Simulation summary

Q: What does r2SCAN+rVV10 give for Mo_Ta[0] in TaMoCo₄Pt₂ in Amm2 (32-atom simulation cell)?
A: The density of states within about 0.4 eV of the Fermi energy is 0.587 states/eV per atom, the DOS spin polarization near EF is 14.00 %, the net spin magnetic moment per cell is 15.87 μ_B and the largest on-site spin moment is 1.311 μ_B.

Q: What does GAM give for P_Se (site 1 of 7) in TaMo₃Se₇Te in P1 (1/14 substitution)?
A: The density of states within about 0.4 eV of the Fermi energy is 0.421 states/eV per atom.

Task: estimate the mBEEF result for a 2D slab of HgGaTeI in P3m1 (layer count 2) (remark: doubtful).
Answer: E_vac − E_CBM 4.02 eV

Task: estimate the r2SCAN+SOC result for moncheite (PtTe₂).
Answer: density of states within about 0.4 eV of the Fermi energy 0.364 states/eV per atom

Task: estimate the DFT (r2SCAN) result for V_Cu[0] in La₄Cu₄O₄SSe₃ in P4mm (32-atom simulation cell).
Answer: average outward breathing displacement of the defect's nearest neighbours -0.043 Å and greatest distance moved by any host atom 0.097 Å

Q: What does HSE12 give for a LaCoPdP₂(110) slab in P4/nmm (4.1 Å thick film) (remark: doubtful)?
A: The E_vac − E_CBM is 3.28 eV.

Q: What does PET-OMAD-S (machine-learned potential) give for Nb substituting for Ta in TaW7 in P4/mmm (1 in 4)?
A: The substitution energy is 0.12 eV.

Task: estimate the BEEF-vdW result for a La₃In₂Ga₂(010) slab in C2/m (8.3 Å thick film).
Answer: E_vac − EF 3.32 eV

Task: estimate the vdW-DF-C09 result for Liᵢ[0] in RbLuO₂ in P6₃/mmc (supercell size: 32 atoms, reference: pure elements) (remark: doubtful: it includes the strain energy of another functional's geometry).
Answer: E_form 2.30 eV

Q: What does BEEF-vdW give for the (100) surface of Ir2NiO6 in P42/mnm (6.6 Å film)?
A: The density of states within about 0.2 eV of the Fermi energy is 0.589 states/eV per atom, the DOS spin polarization near EF is -11.96 % and the largest on-site spin moment is 1.081 μ_B.

Task: estimate the DFT (r2SCAN) result for Ptᵢ[0] in BaPtBiO₆ in P312 (supercell size: 27 atoms, reference: pure elements).
Answer: E_form -1.59 eV

Task: estimate the DFT (r2SCAN) result for Rh_Ca in davemaoite (CaSiO₃) in Pm3̄m (1/8 substitution).
Answer: theoretical widest DOS gap near the Fermi level EF 2.820 eV and theoretical highest occupied to lowest unoccupied eigenvalue gap 1.277 eV

Task: estimate the OFR2 result for Mo₂V₂S₅Se₃ in P1.
Answer: density of states within about 0.4 eV of the Fermi energy 0.563 states/eV per atom

Task: estimate the DFT (r2SCAN) result for BaMg₃ in P6₃/mmc.
Answer: ΔHf 0.03 eV per atom

Task: estimate the hybrid DFT (HSE06) result for a (001) surface slab of ScZr₈ (thickness ≈ 9 Å, Y substituted for the outermost Sc).
Answer: theoretical electronic band gap 0.00 eV

Task: estimate the hybrid DFT (HSE06) result for V_O[0] (next to 1 Ag, 1 Pd and 2 Sc) in Sc₃PdAg₃O₈ in C2/m (30-atom simulation cell).
Answer: theoretical widest DOS gap near the Fermi level EF 1.932 eV and theoretical highest occupied to lowest unoccupied eigenvalue gap 1.932 eV